At the PET-MAD-S 1.6 (machine-learned potential) level, orthorhombic RhPb2 [Fddd] shows a formation energy from the elements of -0.09 eV per atom.